Computed values

monoclinic AlGaO3 (C2/m, No. 12); revPBE (remark: doubtful: it includes the strain energy of another functional's geometry); enthalpy of mixing ΔH_mix from the C2/m end members Al2O3 and Ga2O3: 19.71 meV per atom